hexagonal CrSi2, Mg(Si), 1 in every 18 substituted
functional: r2SCAN+rVV10
net spin moment of the cell: 2 μB
largest spin moment on one atom: 0.377 μB

wolframite-type NbInO4, Cr(In), 1 in every 4 substituted
functional: vdW-DF2
net spin moment of the cell: 3 μB
largest spin moment on one atom: 2.737 μB

CuSr2O2Br (R-3m, #166), Te(Br), 1 in every 4 substituted
functional: r2SCAN+D3(BJ)-ATM
net spin moment of the cell: 1 μB
largest spin moment on one atom: 0.234 μB

MgY2HfO6 (P21/c), neutral Y vacancy, 40-atom cell
functional: PBEsol
net spin moment of the cell: 3 μB
largest spin moment on one atom: 0.472 μB